Q: What does PET-OMat-S+D3(BJ) (machine-learned potential) give for the (11-20) surface of GdLaO3 (P3m1) (5.7 Å film)?
A: The surface energy per unit area is 1.41 J m⁻².

Task: estimate the LDA result for a (111)-oriented Cs₂SeBr₆ surface (Fm3̄m, no. 225) (18.5 Å film) (remark: doubtful: it includes the strain energy of another functional's geometry).
Answer: surface energy per unit area 0.13 J m⁻²

Task: estimate the r2SCAN result for a (110)-oriented CuSi₂N₃ surface (Cmc2₁, no. 36) (9.5 Å film).
Answer: surface energy per unit area 1.67 J m⁻²

Task: estimate the PBE result for a (112̄0)-oriented ordered Cd₀.₅Zn₀.₅Se surface (P3m1, no. 156) (4.2 Å film).
Answer: surface energy per unit area 0.18 J m⁻²

Task: estimate the PET-OMat-S (machine-learned potential) result for a (100)-oriented orthorhombic PdGe surface (11.4 Å film).
Answer: surface energy per unit area 1.19 J m⁻²

Task: estimate the PBE result for a (112̄0)-oriented surface of TiMoN₂ (titanium molybdenum nitride) (P6̄m2, no. 187) (4.3 Å film).
Answer: surface energy per unit area 2.07 J m⁻²

Q: What does PBEsol give for a (112̄0)-oriented Al₄PAs₂Sb surface (R3m, no. 160) (6.1 Å film)?
A: The surface energy per unit area is 0.77 J m⁻².

Q: What does PBE give for a (100)-oriented surface of Ni₃Te₂ (nickel telluride) (P2₁/m, no. 11) (12.2 Å film)?
A: The surface energy per unit area is 0.23 J m⁻².

Q: What does r2SCAN give for a (111)-oriented cubic Ag₂O surface (Pn3̄m, no. 224) (8.1 Å film)?
A: The surface energy per unit area is 0.66 J m⁻².

Q: What does LDA give for a (110)-oriented thortveitite-type In₂Ge₂O₇ surface (10.6 Å film) (remark: doubtful: it includes the strain energy of another functional's geometry)?
A: The surface energy per unit area is 1.23 J m⁻².

Task: estimate the PBEsol result for a (110)-oriented GeO₂ surface (C222₁, no. 20) (4.4 Å film).
Answer: surface energy per unit area 0.37 J m⁻²

Q: What does MACE-MPA-0+D3(BJ) (machine-learned potential) give for a (110)-oriented ordered Mg₀.₈Zn₀.₂O surface (I4/mmm, no. 139) (4.2 Å film)?
A: The surface energy per unit area is 1.12 J m⁻².

As measured, Ag (Fm-3m) has a mean surface energy of 1.14 J/m² (crystal-vapour).
Task: estimate the PBEsol result for a (111)-oriented Ag surface (7.2 Å film) (remark: doubtful: it includes the strain energy of another functional's geometry).
Answer: surface energy per unit area 1.03 J m⁻²

Task: estimate the PET-OMat-S (machine-learned potential) result for the (100) surface of TiVSi2 (Immm) (6.8 Å film).
Answer: surface energy per unit area 1.71 J m⁻²

Task: estimate the PBEsol result for a (100)-oriented surface of Fe₃Ni₂ intermetallic (C2/m, no. 12) (11.3 Å film).
Answer: surface energy per unit area 2.45 J m⁻²

Task: estimate the r2SCAN result for a (100)-oriented anti-rutile Ti₂N surface (9.9 Å film).
Answer: surface energy per unit area 3.01 J m⁻²

Task: estimate the LDA result for a (112̄0)-oriented surface of AlB₂ (aluminum boride) (P6/mmm, no. 191) (9.0 Å film) (remark: doubtful: it includes the strain energy of another functional's geometry).
Answer: surface energy per unit area 2.49 J m⁻²

Q: What does PBE give for a (100)-oriented surface of Pd₄ZnAl intermetallic (Pmn2₁, no. 31) (6.1 Å film) (remark: doubtful: it includes the strain energy of another functional's geometry)?
A: The surface energy per unit area is 1.42 J m⁻².

Task: estimate the PBEsol result for a (100)-oriented surface of Ca₂SnO₄ (calcium tin oxide) (Pbam, no. 55) (8.6 Å film).
Answer: surface energy per unit area 1.62 J m⁻²

Task: estimate the PET-OMat-S (machine-learned potential) result for the (110) surface of AgNiCuAl (P4mm) (8.2 Å film).
Answer: surface energy per unit area 1.29 J m⁻²

Q: What does PET-OMAD-S (machine-learned potential) give for the (010) surface of In2GaSb3 (Imm2) (6.8 Å film)?
A: The surface energy per unit area is 0.46 J m⁻².

Q: What does PBEsol give for a (010)-oriented InAlPAs surface (Pm, no. 6) (14.3 Å film)?
A: The surface energy per unit area is 0.69 J m⁻².

Task: estimate the PBE result for a (010)-oriented WMoGe₂Si₂ surface (Amm2, no. 38) (4.6 Å film).
Answer: surface energy per unit area 1.80 J m⁻²

Task: estimate the PBEsol result for a (100)-oriented surface of NbNiAl₂ intermetallic (I4̄m2, no. 119) (3.8 Å film) (remark: doubtful: it includes the strain energy of another functional's geometry).
Answer: surface energy per unit area 1.91 J m⁻²